DFT results

Crystal	Symmetry	lab value	Method	Formation energy from the elements [eV per atom]
FeGa8Si7O28	P1, no. 1	-	r²SCAN	-2.43
HfZr3Si2	Fmm2, no. 42	-	r²SCAN+rVV10	-0.83
HfGeSe3	Pnma, no. 62	-	r²SCAN+rVV10	-1.01
BaMn2Ru4O11	C2/c, no. 15	-	r²SCAN	-1.65
Ag3Sn2Si3P6	I-43m, no. 217	-	r²SCAN+rVV10	-0.17
TiW2Re	Immm, no. 71	-	PBEsol	-0.22
ZrRhSi	Pnma, no. 62	-	r²SCAN	-1.16
Heusler LiAg2Sn	-	-	r²SCAN	-0.19
gallium sesquitelluride	R-3c, no. 167	Ga2Te3 (F-43m): formation enthalpy -199 kJ/mol (298 K, calorimetry)	r²SCAN+rVV10	-0.17
MgNbN2	I41/amd, no. 141	-	r²SCAN	-1.25
CoIr3	Pm-3m, no. 221	-	r²SCAN	0.04
Ga2SnTe	I-42d, no. 122	-	HSE06	-0.20
CaAg4Al2	I4/mmm, no. 139	-	r²SCAN	-0.22
CuIn3As2Se2	Cmm2, no. 35	-	r²SCAN+rVV10	-0.43
Hg4Te3S	P-4m2, no. 115	-	r²SCAN	-0.19
MgAg3In3	Ia-3d, no. 230	-	r²SCAN	-0.06